Computed values

Within PBEsol, a (110) film of HgS (about 10 Å thick, with Se for the outermost S) is found to have an E_vac − E_CBM of 4.84 eV.
Within HSE06, a sheet of ZrHfSeS3O2 (under -2% of biaxial strain in its plane) (remark: doubtful) is found to have an E_vac − E_CBM of 3.64 eV.
A sheet of Sn2TiS3Se3 [R3, No. 146] (1 layer) was studied in HSE06 (remark: doubtful), where its E_vac − E_CBM equals 5.77 eV.
Within PBEsol, a (0001)-oriented surface of GaInO3 [R-3, No. 148] (14.1 Å film) is found to have an E_vac − E_CBM of 4.46 eV.
Within r2SCAN+rVV10, a sheet of MoSTe [P3m1] (2 layers) (remark: doubtful) is found to have an E_vac − E_CBM of 5.97 eV.
Within r2SCAN, a (100) film of AlKF4 (about 7 Å thick (on the ordered crystal's own axes), with Cl for the outermost F) is found to have an E_vac − E_CBM of 2.09 eV.
The (11-20) surface of In2GaAs2Sb [P3m1] (8.6 Å film) was studied in r2SCAN+D4, where its E_vac − E_CBM equals 3.88 eV.
Within PBE, a (11-20)-oriented surface of BiSb [R3m, No. 160] (9.0 Å film) is found to have an E_vac − E_CBM of 4.21 eV.
A sheet of PbI2 [P63mc, No. 186] (4 layers) was studied in PBE+D3(BJ), where its E_vac − E_CBM equals 3.85 eV.
Within r2SCAN, a Bi-on-Pb substitution (BiPb) in a sheet of PbFI (under +1.5% of biaxial strain in its plane, 1 in 8) (remark: doubtful) is found to have an E_vac − E_CBM of 4.30 eV.
Within HSE06@PBE, a (100)-oriented surface of HfSiO4 [Pmn21, No. 31] (4.5 Å film) is found to have an E_vac − E_CBM of 3.01 eV.
Within revTPSS, the (11-20) surface of B3As2Sb [P3m1] (3.5 Å film) is found to have an E_vac − E_CBM of 4.09 eV.